ordered Ga$_{0.4}$Al$_{0.6}$ in Immm, orthorhombic
functional: rSCAN
calculated band gap: 0.00 eV

Sc$_{6}$Al$_{3}$InN$_{10}$ in Pm, monoclinic
functional: PET-MAD-S 1.6 (machine-learned potential)
shear sound speed (polycrystalline): 5.645 km/s
Debye temperature derived from elastic moduli: 848.0 K